{"compound": "chalcopyrite-type zinc germanium phosphide", "system": "ε_[001] = +1%, uniaxial", "expt.": "unstrained ZnGeP2 (I-42d): hole mass 0.5 m_e (260 to 430 K, transport)", "method": "WC", "hole mass (harmonic mean over directions) [m_e]": 0.183, "energy relative to the unstrained cell [meV/atom]": 0.556, "uniaxial stress, positive in tension [GPa]": 0.929}
{"compound": "La4MgOS6", "space_group": "No. 186", "system": "uniaxial strain ∥ [0001]: +3%, transverse dimensions constant", "method": "PBE", "hole mass (harmonic mean over directions) [m_e]": 0.796, "energy relative to the unstrained cell [meV/atom]": 7.581, "uniaxial stress, positive in tension [GPa]": 3.538}